Computed values

- C₂LiO₂ (space group C2/m, no. 12): DFT (r2SCAN) splitting of the top two valence bands 0.56 eV